Calculated properties

We ran PBE on ZnCd3Se4 [P-43m] and found that its hole eff. mass (directional harmonic avg.) is 0.166 m_0.
We ran PBE+D4 on InGa2AlO6 [Cm] (remark: doubtful: it includes the strain energy of another functional's geometry) and found that its formation energy per atom is -2.0 eV per atom.